Simulation summary

L11 PtCu in R$\bar{3}$m by DFT-r2SCAN => magnetization M 0.0 μB per atom
Ba$_{3}$ZrSnO$_{6}$ in R$\bar{3}$ by DFT-r2SCAN => magnetization M 0.0 μB per atom
V$_{2}$H in C222 by DFT-PBEsol => magnetization M 0.0 μB per atom
TaBP$_{2}$O$_{9}$ in I$\bar{4}$c2 by DFT-r2SCAN => magnetization M 0.0 μB per atom